Computed values

| crystal | system | method | remark | result |
|---|---|---|---|---|
| unsupported 6-cation-layer (010) slab cleaved from ferroelectric o-HfO2 (Pca21) | polar axis [001], replacements of 3 O by 2 N, 1 per side per 26 Å² cell | r2SCAN+rVV10 | not checked against measurements | interlayer spacing between cation layers 1 and 2 (numbered from the surface, averaged over both faces) 2.289 angstrom; interlayer spacing between cation layers 2 and 3 (numbered from the surface, averaged over both faces) 2.670 angstrom; interlayer spacing between cation layers 3 and 4 (numbered from the surface, averaged over both faces) 2.331 angstrom |
| a free-standing (101) film of 5 cation layers cut from tetragonal (P42/nmc) Hf0.5Zr0.5O2 | indexed on a 3.6 × 3.6 × 5.2 Å cell, Hf and Zr in alternate planes, with 1 NH3 taken up on each face per 45 Å² cell | r2SCAN+rVV10 | not checked against measurements; it may have no barrier to the lower form; sensitive to the arrangement of H; only metastable | cation layer 1–2 spacing (numbering from the higher-E_vac side) 2.925 angstrom; cation layer 2–3 spacing (numbering from the higher-E_vac side) 2.948 angstrom; cation layer 3–4 spacing (numbering from the higher-E_vac side) 2.940 angstrom; cation layer 4–5 spacing (numbering from the higher-E_vac side) 2.924 angstrom |
| isolated slab of 8 cation layers cut parallel to the (001) plane of β-Ga2O3 (space group C2/m) | orientation given in the axes of a 12.2 × 3.0 × 5.8 Å cell, both faces clean | r2SCAN+rVV10 | not checked against measurements | interlayer spacing between cation layers 1 and 2 (numbered from the surface, averaged over both faces) 2.755 angstrom; interlayer spacing between cation layers 2 and 3 (numbered from the surface, averaged over both faces) 2.989 angstrom; interlayer spacing between cation layers 3 and 4 (numbered from the surface, averaged over both faces) 2.711 angstrom; interlayer spacing between cation layers 4 and 5 (numbered from the surface, averaged over both faces) 2.931 angstrom |
| unsupported (101) thin film of I41/amd anatase TiO2 with a thickness of 3 metal-atom layers | clean surface | r2SCAN+rVV10 | not checked against measurements | interlayer spacing between cation layers 1 and 2 (numbered from the surface, averaged over both faces) 3.503 angstrom |
| slab model of the monoclinic ZrO2 (010) surface (P21/c, free-standing, 6 cation layers) | each face with 2 extra O in peroxide form per 27 Å² surface cell | r2SCAN+rVV10 | not checked against measurements | interlayer spacing between cation layers 1 and 2 (numbered from the surface, averaged over both faces) 2.375 angstrom; interlayer spacing between cation layers 2 and 3 (numbered from the surface, averaged over both faces) 2.661 angstrom; interlayer spacing between cation layers 3 and 4 (numbered from the surface, averaged over both faces) 2.602 angstrom |
| c-CeO2(110) (fluorite, Fm-3m, free-standing slab, 8 cation layers) | each surface carrying 1 added NH3 per 42 Å² | r2SCAN+rVV10 | not checked against measurements | interlayer spacing between cation layers 1 and 2 (numbered from the surface, averaged over both faces) 1.694 angstrom; interlayer spacing between cation layers 2 and 3 (numbered from the surface, averaged over both faces) 2.034 angstrom; interlayer spacing between cation layers 3 and 4 (numbered from the surface, averaged over both faces) 1.864 angstrom; interlayer spacing between cation layers 4 and 5 (numbered from the surface, averaged over both faces) 1.961 angstrom |
| freestanding rutile-type SnO2 (P42/mnm) nanosheet with (100) faces and a thickness of 6 cation layers | 2 by 1 cell, each surface having taken up 1 NH3 for every 30 Å² | r2SCAN+rVV10 | not checked against measurements | interlayer spacing between cation layers 1 and 2 (numbered from the surface, averaged over both faces) 2.401 angstrom; interlayer spacing between cation layers 2 and 3 (numbered from the surface, averaged over both faces) 2.373 angstrom; interlayer spacing between cation layers 3 and 4 (numbered from the surface, averaged over both faces) 2.372 angstrom |
| free-standing α-Al2O3 in the corundum structure (R-3c, (01-12) slab, thickness = 5 cation layers) | orientation given in the axes of a 4.8 × 4.8 × 13.0 Å cell, both faces clean | r2SCAN+rVV10 | not checked against measurements | cation layer 1–2 spacing (numbering from the higher-E_vac side) 1.874 angstrom; cation layer 2–3 spacing (numbering from the higher-E_vac side) 1.440 angstrom; cation layer 3–4 spacing (numbering from the higher-E_vac side) 2.106 angstrom; cation layer 4–5 spacing (numbering from the higher-E_vac side) 1.282 angstrom |